Calculated properties

According to r2SCAN, IrRh<sub>5</sub>Hf<sub>4</sub> (space group C2/m, No. 12) has a bulk modulus of 212 GPa.
According to r2SCAN, Rh<sub>3</sub>Mg<sub>4</sub> (space group I4/mmm, No. 139) has a colour CIELAB (L*) of 78, a colour CIELAB (a*) of 1, a colour CIELAB (b*) of 5 and a colour CIELAB (C*) of 5.
According to r2SCAN, RhMoZrHf (space group P4mm, No. 99) has an interband ε2 (0.5 eV) of 86, an interband ε2 (0.75 eV) of 60, an interband ε2 (1 eV) of 48, an interband ε2 (1.25 eV) of 34, an interband ε2 (1.5 eV) of 29 and an interband ε2 (2 eV) of 21.
At the r2SCAN level, HfZrMoZn (space group P4mm) shows an interband ε2 (3 eV) of 24 and an interband ε2 (5 eV) of 10.